an O vacancy with added H near the interface of SiO₂ on the polar faces of GaN (1.4 Å into amorphous SiO₂ from interface 2 (N face, (000-1), of GaN)) was studied in HISS (remark: one site in one model; shallow levels aren't counted; the passivant doesn't stay bonded at the defect; a nearby site is lower; a lower state of another sort isn't counted; includes a wider rearrangement of the stack), where its stable charge with the Fermi level at the VBM of GaN equals 3 e and its stable charge with the Fermi level at the CBM of GaN equals 1 e.
The reaction O-H* + (O)2Zr(NMe2)2* → (O)3Zr(NMe2)* + HNMe2 (later ligand exchange; following O-H* + Zr(NMe2)4 → O-Zr(NMe2)3* + HNMe2 and then O-H* + O-Zr(NMe2)3* → (O)2Zr(NMe2)2* + HNMe2; the grafted Zr is bonded to two O and one OH of the surface) on hydroxylated α-Al₂O₃(0001) with 15.3 bridging OH per nm² (1.37 nm² surface cell) was studied in RPBE//r2SCAN+rVV10 (remark: not checked against measurements), where its reaction energy (to the separated products) equals -0.85 eV, its reaction energy (to the adsorbed products, before desorption) equals -0.89 eV and its desorption energy of the gaseous product equals 0.04 eV.
Al on Ga's site next to Mn on Ga's site in wurtzite GaN [P63mc] (charge +1, spin 3/2, about C1 symmetry, nucleus: Al with 4 N at 1.88 to 1.90 Å, part of the defect, 3.21 Å from the atom with the most spin) was studied in r2SCAN on HSE06 geometries (remark: the isotropic part lacks core polarization), where its isotropic ²⁷Al hyperfine coupling a equals 6.81 MHz and its axial ²⁷Al hyperfine coupling b (A∥ = a + 2b) equals 0.77 MHz.
an extra Bi atom in amorphous Ta40W35Si25 (relaxed from the largest voids, mean over sites) was studied in DFT-r2SCAN (remark: a learned potential made the glass), where its Bader charge of Bi (at rest) equals -0.46 e, its Bader volume of Bi (at rest) equals 22.1 Å³, its magnetic moment of Bi (at rest) equals 0 μB and its distance from Bi to its nearest atom (at rest) equals 2.70 Å.
Within harmonic transition-state theory on rev-vdW-DF2, Mo(CO)₅* → Mo(CO)₄* + CO* on the Mo/Si-terminated tetragonal MoSi₂(110) surface (remark: this method missed its lab check on barriers; a ligand is bound by another atom than usual; the barrier may be far too high, as the path may not begin at the reactant's lowest pose; no saddle, as the path falls straight to the products) is found to have a log10 of the backward rate constant in s⁻¹ (300 °C, per site at unit coverages) of 0.5.
Within r2SCAN+rVV10, the ligand transfer F* + Zn(CH3)2 → CH3* + ZnF(CH3), which hands CH3 to a top Al atom (originally bonded to 5 F) on 5-fold site of α-AlF₃(01-12) (surface unit cell of 1.92 nm²) is found to have a zero-point correction to the adsorption energy before reaction of 0.06 eV and a zero-point correction to the reaction energy (from the separated reactants to the separated products) of 0.00 eV.
Within r2SCAN+rVV10, a surface Ga atom (bonded to 5 O; 1.7 Å below the adsorbate-free surface's top heavy atom) beside intact adsorbed HfCl4 on bare (010) β-Ga₂O₃ (adsorbed at a surface density of 0.73 × 10¹⁴ per cm²) (remark: the surface is metastable, as it has a lower form; at best metastable, as a reacted form is lower; a bond of the surface opens) is found to have a shortest bond length Ga-O of 1.85 Å and a longest bond length Ga-O of 2.04 Å.
Within DD-r2SCAN, Fe at the Zn position in ZnTe [#216] (total magnetization (μB): 4 for q = 0, 3 for q = -1) (remark: such barriers missed their lab check, and real ones can be far lower) is found to have a classical capture barrier from the configuration-coordinate curves (electron capture at charge 0) of 0.47 eV and a Marcus capture barrier (electron capture at charge 0) of 0.45 eV.
Within r2SCAN+rVV10, perovskite BaZrO3 with 1 La for Ba and 1 Li for Ba in 8 formula units (lowest arrangement found, stress-free, space group Pm, pseudocubic axes a ≤ b ≤ c) (remark: not checked against measurements) is found to have a lattice constant a of 4.158 Å, a lattice constant b of 4.160 Å, a lattice constant c of 4.181 Å, a volume per formula unit of 72.33 Å³ and a mean bond angle at the anions that join octahedra of 166.6 degrees.
The reaction Ti-O + CH3OH → Ti-OCH3 + H-O of one molecule with one Ti-O bond in vitreous TiO₂ (single typical site: bond length 1.97 Å, Ti under attack with 6 O neighbors, departing O with 3 Ti neighbors and angles to the bond of 102° and 145°) was studied in rev-vdW-DF2 on r2SCAN+rVV10 geometries (remark: not checked against measurements; a learned potential made the glass; other bonds change too; the search is unsure in glasses with a metal), where its energy of the molecule beside the bond before it reacts (relative to the free gas and the empty glass) equals 1.83 eV.
CH₃CCHCCH₃(ads) → CH₃CCHCCH₂(ads) + H(ads) on CoSi₂(110) with mixed Co/Si termination was studied in harmonic transition-state theory on optB88-vdW//rev-vdW-DF2 (remark: the same calculation in rev-vdW-DF2 missed its lab check on barriers), where its log10 of the forward rate constant in s⁻¹ (200 °C) equals 1.8, its log10 of the forward rate constant in s⁻¹ (300 °C) equals 3.7, its log10 of the forward rate constant in s⁻¹ (400 °C) equals 5.0 and its log10 of the backward rate constant in s⁻¹ (300 °C, per site at unit coverages) equals 6.5.
The reaction Si-O + H2S → Si-SH + H-O of one molecule with one Si-O bond in SiOCN (amorphous, 11 at% H, model formula Si₄₀O₄₀N₁₈C₁₀H₁₄) (3-bond average, typical sites) was studied in r2SCAN on r2SCAN+rVV10 geometries (remark: the same calculation in r2SCAN+rVV10 missed its lab check on reaction energies; the glass is a bond-switching model; at some sites the attacked bond doesn't fully break), where its reaction energy (from the free gas and the empty glass, negative if favourable) equals 2.43 eV.
Within r2SCAN ΔSCF on r2SCAN+rVV10 geometries, a C atom (in C11H10Co2O5; bonded to O and 2 Co) of the adsorbed product of the step CCTBA → CO* + C11H10Co2O5* (CCTBA dissociates at its Co-C bond) on bare TiN(100) (coverage 0.86 per nm²) (remark: its lab check passed, but had no case like this; the product may have lower forms) is found to have a core-level C 1s binding energy (from the Fermi level, calibrated to one measured line) of 286.01 eV.
Cr migration by the vacancy mechanism in Nb2N [P-31m] (on Nb's site, paired with a vacancy of Nb, rich limits set by the pure elements or spontaneous vacancies, ignoring other compounds) was studied in optB86b-vdW on r2SCAN geometries (remark: the same calculation in r2SCAN missed its lab check; diffusion in real samples may be far faster), where its activation energy of diffusion with equilibrium vacancies (Nb-rich) equals 5.76 eV and its activation energy of diffusion with equilibrium vacancies (N-rich) equals 4.19 eV.
Within ωB97M-V/SMD//B3LYP-D4, the aqueous Si(OSiH₃)₂(NH₂)-OSiH₃ + H₃PO₄ reaction (Si–O cleavage, silicon oxynitride cluster model) (1 M etchant, 3 more waters treated explicitly, associative channel) (remark: this method missed its lab check; probably overstates the barrier, as another protonated group would leave first; rough, as its top isn't a saddle) is found to have a gas-phase electronic part of the Gibbs energy barrier at 25 °C of 94.1 kJ/mol, a continuum solvation part of the Gibbs energy barrier at 25 °C of -43.8 kJ/mol, a zero-point part of the Gibbs energy barrier at 25 °C of -1.4 kJ/mol and an entropic (-TΔS) part of the Gibbs energy barrier at 25 °C of 7.0 kJ/mol.
A complex of vanadium at the Si position and the C self-interstitial in 4H-SiC [#186] (4H polytype, charge +2, spin 1/2, on the quasi-cubic site of Si, about Cs symmetry, nucleus: Si with 4 C at 1.86 to 1.92 Å, 3.55 Å from the atom with the most spin, mean of 2 alike) was studied in DD-PBE0 on HSE06 geometries (remark: the isotropic part lacks core polarization), where its isotropic ²⁹Si hyperfine coupling a equals -57.5 MHz and its axial ²⁹Si hyperfine coupling b (A∥ = a + 2b) equals -6.11 MHz.